Simulation summary

ωB97X-D3(BJ) run on reaction RuCl4(g) + SiH3N(CH3)2(g) → Ru(N(CH3)2)Cl3(g) + SiH3Cl(g) (ligand exchange) finished: length of the newly formed Ru–N bond in the first product = 1.77 Å, Mayer bond index for the Ru-N bond formed in the first product = 1.29, Hirshfeld charge of Ru in the first product = 0.50 e, interatomic distance R(Si-Cl) of the newly created bond in the second product = 2.05 Å, Mayer bond index for the Si-Cl bond formed in the second product = 1.13, Hirshfeld charge on Si in the second product = 0.34 e
r2SCAN on PBEsol geometries run on Al2Lu (Fd-3m), antisite disorder, long-range order parameter 0.01, where 1 is ordered and 0 random (remark: the lattice partly rebuilt itself on relaxing; a cell changed shape, which a film might not allow) finished: approximate percentage of the projected density of states at E_F on Lu atoms = 79 %, approximate percentage of the projected density of states at E_F on Al atoms = 21 %
RPBE//rev-vdW-DF2 run on the reaction Al(CH3)3Br* + TiBr3* → Al(CH3)2Br* + Ti(CH3)Br3* on Al-terminated Al3Ti(110) (remark: the program warned about an electronic state; close to its periodic image, so may depend on the cell's size; the saddle is only one stage's, and another may be higher; DFT didn't follow the whole path) finished: activation energy E_a (reference: reactants adsorbed separately) = 0.43 eV
RPBE//rev-vdW-DF2 run on the reaction NH3* → NH2* + H* on Ru(0001) precovered with 1.3 dmbd per nm², 1.59 nm² cell, dmbd: 2,3-dimethylbutadiene (remark: not checked against measurements) finished: ΔE_r (each adsorbed species calculated separately) = -0.05 eV
PBEsol ΔSCF on r2SCAN+rVV10 geometries run on uncovered (110) face of molybdenum, C atom (in C8H13Pt; bonded to H, 2 C and Pt, and to Mo of the surface) of the adsorbed product of the step Pt(MeCp)Me3 → Pt(MeCp)Me2* + Me*, θ = 0.89 nm⁻² (remark: not checked against measurements; the product may have lower forms) finished: core-level C 1s binding-energy shift (relative to C bonded to H, 2 C and Pt in gaseous Pt(MeCp)Me3, 1.43, 1.43 and 2.33 Å from its heavy neighbours, after adding the adsorbate-free surface's work function) = -0.84 eV
r²SCAN run on Cu (No. 225), B-C interstitial pair, 108-site cell, pair separation 4.35 Å, no common host neighbours, B with 6 and C with 6 Cu neighbours (remark: not checked against measurements; the lone B has another site of nearly the same energy) finished: binding energy (positive for attraction) = 0.044 eV
harmonic transition-state theory on rev-vdW-DF2 run on *Mo(NH2)(OH) + *H → *Mo(NH2) + *H2O over Mo/N-terminated β-phase Mo2N(001) (remark: this method missed its lab check on barriers; a much lower path may exist) finished: log10(k_rev/s⁻¹) at 300 °C, per site at unit coverages = 8.2
LDA run on gadolinium–silicon co-doped tetragonal Hf0.5Zr0.5O2 (P42/nmc), on 12.5% and 6.25% of cation sites respectively, with 3.12% of O sites vacant as compensation, zero stress, one Hf13Zr13Gd4Si2O62 special quasirandom structure (SQS) (remark: not checked against measurements; the tetragonal cell is distorted, and is tetragonal only on average; 4f levels left out) finished: computed band gap (counting any defect levels) = 3.97 eV
GGA-PBEsol run on Ti3Al (No. 194), randomly distributed Ti vacancies, 8% of Ti sites, equivalent to 6.2 per 100 total lattice sites finished: electronic density of states at the Fermi energy, N(E_F) = 0.98 states/(eV atom)
ωB97M-V/SMD//B3LYP-D4 run on aqueous cleavage of the Ge-Ge bond of GeH2(GeH3)-GeH3 (a cluster model of germanium) by HO2⁻ (keeping its O-O bond), explicit solvation by 3 extra waters, 1 molar etchant, direct channel, not via an adduct (remark: this method missed its lab check) finished: ΔG_RC relative to isolated reactants (T = 25 °C) = 18.0 kJ mol⁻¹, G_rel of the intermediate after bond scission and attachment of a new group to the center (25 °C, reference: separated reactants) = 88.0 kJ mol⁻¹, relative free energy of the second transition structure (H transfer) at 25 °C, with the sum of the isolated reactants set to zero = 105.6 kJ mol⁻¹, relative Gibbs energy of the post-reaction complex (25 °C, separated reactants as zero) = 35.3 kJ mol⁻¹
harmonic transition-state theory on r2SCAN+rVV10//rev-vdW-DF2 run on loss of one H atom from adsorbed CH3CH2CH2CH2 to the surface, forming CH3CH2CH2CH* and H*, on Si-terminated TiSi2 (C54) (111) (remark: the same calculation in rev-vdW-DF2 missed its lab check on barriers) finished: base-10 logarithm of the forward reaction rate constant in s⁻¹ at 200 °C = 4.5, base-10 logarithm of the forward reaction rate constant in s⁻¹ at 300 °C = 6.0, base-10 logarithm of the forward reaction rate constant in s⁻¹ at 400 °C = 7.1, log10(k_rev/s⁻¹) at 300 °C, per site at unit coverages = 9.1
RPBE-D3//r2SCAN+rVV10 run on ZrCp(NMe2)3 adsorbed on Si(100)-(2×1), with one NH2 and one H on each dimer, and every NH2 on the same side of the row, not dissociated, surface concentration 0.85E14 cm-2 (remark: not checked against measurements) finished: adsorption energy (negative if bound) = -0.73 eV
r2SCAN+rVV10 run on single-layer α-In2Se3, at +4% biaxial strain, uniform polarization reversal at fixed lattice, starting with the fourfold metal below and sixfold above, s is the path length over all atoms (remark: not checked against measurements) finished: height of the middle anion above the metals' mean at s = 0.3 Å = 0.44 Å, height of the middle anion above the metals' mean at s = 0.61 Å = 0.42 Å, height of the middle anion above the metals' mean at s = 0.92 Å = 0.38 Å, height of the middle anion above the metals' mean at s = 1.24 Å = 0.32 Å, height of the middle anion above the metals' mean at s = 1.55 Å = 0.26 Å, height of the middle anion above the metals' mean at s = 1.86 Å = 0.18 Å
HSE run on orthorhombic Hf0.5Zr0.5O2(100) on amorphous SiO2, O atom (bonded to 2 Hf at 2.03 to 2.34 Å and 1 Zr at 2.19 Å; 2.9 Å into the orthorhombic Hf0.5Zr0.5O2 from the interface) in a stack (remark: one small model of the interface; the alloy is an ordered stand-in) finished: oxygen partial atomic charge (IAO scheme, ground state) = -0.83 e
PBE0-D3(BJ) run on gaseous [Zn(OSiMe3)2]2 finished: dipole moment = 0.03 D, HOMO level = -7.45 eV, computed E_LUMO − E_HOMO = 6.41 eV, zero-point vibrational energy = 1211.5 kJ mol⁻¹, absolute entropy at 298 K (standard state) = 987 J/(mol K), harmonic frequency of the mode with the highest IR intensity = 883 cm-1
rev-vdW-DF2//r2SCAN+rVV10 run on I/Al(111) with 1.2 I atoms nm⁻² adsorbed on the originally clean surface, reaction HI(g) → I(surface) + 1/2 H2(g), lateral cell area of 0.83 nm² (remark: r2SCAN+rVV10 missed its lab check) finished: average reaction energy from zero to this coverage = -1.38 eV